Computed values

Q: What does DFT-r2SCAN give for the (011) surface of PrCuS2 (space group P21/c)?
A: The surface energy is 0.59 J/m2.

Task: estimate the DFT-r2SCAN result for the (001) surface plane of SrCu2O4 (space group I41/a) (remark: may be polar).
Answer: surface energy 1.74 J/m2

Task: estimate the r2SCAN+rVV10 result for SrY2Te4 (space group P2/m).
Answer: formation energy -1.77 eV/atom

Task: estimate the r2SCAN+D4 result for GeNbTe6 (space group C2/m).
Answer: volume 29.6 Å³/atom

Task: estimate the r2SCAN+rVV10 result for AlV4Te8 (space group C2/m) (remark: the magnetic order is undecided).
Answer: magnetic moment 0.55 μB/atom

Task: estimate the a hydrogen-like model (on r2SCAN's band mass) result for Ga on Be's site in BeSiAsP (space group Cc) (remark: a hydrogen-like estimate).
Answer: defect's deepest level by HSE06, from the nearer band edge 0.04 eV and Ga's donor level below the conduction-band bottom, by HSE06 0.04 eV

Task: estimate the DFT-r2SCAN result for RuIr2 (space group P-3m1).
Answer: volume 14.0 Å³/atom

Q: What does DFT-r2SCAN give for the (201) surface plane of BiPdS (space group P213)?
A: The work function is 4.72 eV.